Calculated properties

r2SCAN meta-GGA predicts that Pb2HfTiSe6 (space group P-1) (remark: doubtful: the cell and its end members may not have kept one structure) has a mixing energy relative to PbHfSe₃ and PbTiSe₃ in the P1̄ structure of 3.985 meV atom⁻¹.